First-principles data

[ωB97M-V//ωB97X-D3(BJ)] loss of OH from Rh(OH)2 to give Rh(OH) in the gas phase (remark: not checked against measurements): energy required to break the bond at T = 0 K = 3.22 eV
[ωB97X-D3(BJ)] product complex of the gas-phase silylation Cu(acac)2 + Si2H6 → Cu(SiH3)(acac) + SiH3OC(CH3)(CHC(CH3)(O)), doublet; acac: acetylacetonate: entropy relative to the separated reactants at 298 K and 1 bar = -140.6 J/(mol K), Hirshfeld fragment charge (first reactant) = 0.10 e, spin density summed over the first reactant's atoms = 0.72
[transition-state theory on ωB97M(2)//PBE0-D3(BJ)] gas-phase reaction GeH3(OtBu) → GeH3(OH) + Me2C=CH2 (remark: not checked against measurements): common logarithm of the unimolecular rate coefficient in the high-pressure limit (s⁻¹), 200 °C = -13.0, common logarithm of the unimolecular rate coefficient in the high-pressure limit (s⁻¹), 300 °C = -8.3, common logarithm of the unimolecular rate coefficient in the high-pressure limit (s⁻¹), 400 °C = -5.0
[r²SCAN ΔSCF on r²SCAN+rVV10 geometries] pristine (010) facet of Pnma NiSi (smallest lattice constant b), surface Ni atom (bonded to 4 Si, and to O of the adsorbate; 0.1 Å above the adsorbate-free surface's top heavy atom) beside intact adsorbed RuO4, adsorbed at a surface density of 0.89 × 10¹⁴ per cm² (remark: its lab check passed, but had no case like this; the thin slab distorts; the surface is metastable, as it has a lower form; partly dissociated, with a bond stretched by over 18%; at best metastable, as a reacted form is lower): Ni 2p3/2 core-level shift with respect to the substrate line = -0.34 eV, initial-state contribution to the Ni 2p3/2 core-level shift relative to the substrate peak = -0.30 eV, relaxation contribution to the Ni 2p3/2 chemical shift with respect to the substrate peak = -0.04 eV
[HSE06 ΔSCF on r²SCAN+rVV10 geometries] InP(100)-(2×2), ending in P dimers with one H each, surface P atom (bonded to P and 2 In; level with the surface's top heavy atom; one of 4 alike) (remark: its lab check passed, but had no case like this): vacuum-referenced P 2p3/2 core-level binding energy calibrated against one experimental peak = 133.46 eV, P 2p3/2 core-level shift with respect to the substrate line = 0.25 eV
[PBEsol on HSE06 geometries] diamond cubic elemental silicon (Fd-3m, cubic), aluminum–vacancy pair (Al_Si–Vac_Si), charge -2, spin 1/2, about C2h symmetry, nucleus: Si with 4 Si at 2.34 to 2.37 Å, 2.36 Å from the atom with the most spin, mean of 4 alike (remark: the isotropic part lacks core polarization): ²⁹Si Fermi contact term = -3.75 MHz, anisotropic part b of the silicon-29 hyperfine interaction (where A∥ = a + 2b) = -2.60 MHz
[transition-state theory on ωB97M-V//PBE0-D3(BJ)] gas-phase reaction Zn(OiPr)2 → Zn(OH)(OiPr) + propene (remark: not checked against measurements): common logarithm of the unimolecular rate coefficient in the high-pressure limit (s⁻¹), 200 °C = -14.1, common logarithm of the unimolecular rate coefficient in the high-pressure limit (s⁻¹), 300 °C = -9.1, common logarithm of the unimolecular rate coefficient in the high-pressure limit (s⁻¹), 400 °C = -5.6
[scalar-relativistic MP2] isolated neutral Sc–Tl diatomic system, lowest unrestricted SCF solution located (remark: unlike r2SCAN's): net number of unpaired spins at a separation of 1.2 Å = 2, net number of unpaired spins at a separation of 1.5 Å = 2, net number of unpaired spins at a separation of 1.6 Å = 2
[RPBE ΔSCF on r²SCAN+rVV10 geometries] bare W(110), surface W atom (bonded to 10 W, and to O and C of the adsorbate; 0.1 Å above the adsorbate-free surface's top heavy atom; one of 2 alike) beside reacted Mo(CO)6 (split into C5MoO5 (on W) and CO (on W)), coverage 0.88 per nm² (remark: its lab check passed, but had no case like this; other products may be lower): W 4f7/2 binding energy (referenced to the Fermi level, calibrated to one measured line) = 31.56 eV, W 4f7/2 core-level shift with respect to the substrate line = 0.17 eV
[r²SCAN+rVV10//rev-vdW-DF2] reaction 7 AlH3(N(CH3)3)(g) + TiBr4(g) → Al3Ti(s) + 4 AlH2Br(g) + 7 N(CH3)3(g) + 13/2 H2(g) (remark: this method missed its lab check, putting depositions too far uphill): ΔE_el for the reaction = 3.24 eV, Gibbs free energy of reaction at 200 °C and 1 bar partial pressure of each gas = -3.30 eV, Gibbs free energy of reaction at 300 °C and 1 bar partial pressure of each gas = -4.53 eV, Gibbs free energy of reaction at 400 °C and 1 bar partial pressure of each gas = -5.77 eV
[LAK on r²SCAN geometries] amorphous oxide with a metal composition of In:Ga:Zn = 2:1:1, O atom (bonded to 2 In and 1 Zn; 3.77 Å from the defect) at interstitial H (charge +1; as a hydroxyl; nearest metals Zn at 2.3 Å, In at 2.6 Å, In at 2.7 Å, In at 2.9 Å and In at 2.9 Å) (remark: such values missed their lab check; a learned potential made the glass): electric quadrupole coupling constant C_Q of the O-17 nucleus = 2.64 MHz
[RPBE] B2 CaHg: unit-cell parameter a = 3.869 angstrom [measured: a = 3.758 Å (CsCl type)]
[r²SCAN on HSE06 geometries] w-aluminium nitride, carbon at the nitrogen position (C_N), charge +2, spin 1/2, about Cs symmetry, nucleus: Al with 3 N at 1.81 Å and 1 C at 2.00 Å, 2.0 Å from the atom with the most spin (remark: this charge is never the stable one; the ground state is unsure; the isotropic part lacks core polarization): ²⁷Al isotropic hyperfine coupling constant = -12.5 MHz, ²⁷Al anisotropic hyperfine constant b (A∥ = a + 2b) = 0.85 MHz
[RPBE ΔSCF on r²SCAN+rVV10 geometries] clean Rh(111) surface, C atom (bonded to H, 2 C and Hf; one of 5 alike) of intact adsorbed HfCp(NMe2)3, adsorbed at a surface density of 1.01 × 10¹⁴ per cm² (remark: not checked against measurements; the hole is probably overscreened in this small cell; a charge-transfer final state, so the main line may lie higher): core-level C 1s binding-energy shift (relative to C bonded to H, 2 C and Hf in gaseous HfCp(NMe2)3, after adding the adsorbate-free surface's work function) = 0.22 eV
[ωB97M-V//ωB97X-D3(BJ)] gas-phase EI fragmentation Ni(NH3) + e⁻ → [NH3]⁺ + Ni + 2e⁻ (remark: not checked against measurements; a ground state's spin is unsure; spin-contaminated): E_th (thermochemical, 0 K) = 10.83 eV
[ωB97X-D3(BJ)] insertion reaction BCl3 + SiCl2 → BCl2SiCl3 in the gas phase: length of the reacting B–Cl bond in the first reactant = 1.74 angstrom, MBO(B–Cl) for the reacting bond in the first reactant = 1.33, Hirshfeld charge of B in the first reactant = 0.16 e